Calculated properties

Ca adatom on freestanding 1H-MoS₂ (monolayer) with one Mo atom substituted by Re by HSE06+rVV10 on r2SCAN+rVV10 geometries (remark: the same calculation in r2SCAN+rVV10 missed its lab check) -> adsorption energy at the most stable site, relative to the isolated atom (positive = bound) 1.96 eV, transition-state energy for penetration relative to the free atom 3.47 eV, ΔE_min (ref. adatom on pristine sheet) -0.42 eV, energy at the through-sheet saddle point with respect to an adatom on the defect-free sheet 5.02 eV